Calculations on Au₂Nb (112̄0) (P6/mmm, hexagonal) (6.9 Å slab) with PBEsol yield a density of states within about 0.2 eV of the Fermi level of 1.015 states/eV per atom.
Calculations on a substitutional nickel impurity at the cobalt site (8-fold site) in Co₃Fe₂ (I4/mmm, tetragonal) (1 in every 15 substituted) with r²SCAN yield a substitution energy of 0.40 eV.
With BEEF-vdW, we obtain for a substitutional chromium impurity at the niobium site in Mo₃Nb₂Ti (P4/mmm, tetragonal) (1 in every 8 substituted) a substitution energy of 0.57 eV.
With r²SCAN, we obtain for the neutral antimony self-interstitial in ordered Ca₄Sb₂.₅P₀.₅ (I4̄, tetragonal) (28-atom supercell) a largest shift of a host atom of 3.140 Å.
Calculations on a sheet of TaPtS2Se2 (Cm) (1 layer) with HSE12s (remark: doubtful) yield a work function of 4.76 eV.
With vdW-DF2, we obtain for a neutral missing gallium atom in F₆GaY (Fm3̄m, cubic) (32-atom simulation cell, with respect to the elemental phases) (remark: doubtful: it includes the strain energy of another functional's geometry) a defect formation energy of 13.50 eV.
Calculations on a substitutional nickel impurity at the chromium site in CrHfN (P4/nmm, tetragonal) (1 in every 8 substituted) with PBEsol (remark: doubtful) yield a density of states within about 0.4 eV of the Fermi level of 0.496 states/eV per atom, a spin polarisation near the Fermi level of -7.14 %, a net spin moment of the cell of 1.717 μB and a largest spin moment on one atom of 0.722 μB.
With r²SCAN, we obtain for a substitutional cadmium impurity at the aluminum site (site 1 of 3) in Al₃As₂B₃P₄ (Cm, monoclinic) (1 in every 6 substituted) a substitution energy of 1.63 eV.
Calculations on Se substituting for O (site 7 of 9) in SrSiO3 (P-1) (1 in 18) with LDA (remark: doubtful: it includes the strain energy of another functional's geometry) yield a substitution energy of 5.72 eV.
With HSE06, we obtain for the (001) surface of SrBiAs (Cmcm) (6.5 Å film) a calculated band gap of 0.00 eV.
Calculations on the (100) surface of ScCuSSe (C2/m) (12.4 Å film) with HSE06 yield an ionization energy of 5.20 eV.
With r²SCAN, we obtain for Lu2Sc2In2O (Fmmm) a density of 7.513 g/cm³, a mean distance to the nearest neighbour of 2.555 Å and a mean distance from Lu to its nearest neighbour of 2.581 Å.
With HISS, we obtain for ordered LaGa₀.₈Al₀.₂ (110) (P4/mmm, tetragonal) (10.5 Å slab) a calculated band gap of 0.00 eV.
With HISS, we obtain for a substitutional gold impurity at the iridium site in D019 Ir₃Mo (1 in every 18 substituted) a density of states within about 0.4 eV of the Fermi level of 0.465 states/eV per atom.
Calculations on the (10-10) surface of Ta5Mo (P-3m1) (4.0 Å film) with PBEsol yield a density of states within about 0.2 eV of the Fermi level of 1.505 states/eV per atom.
With r²SCAN, we obtain for the (100) surface of VNbO4 (P-421m) (9.4 Å film) an electron affinity of 5.10 eV.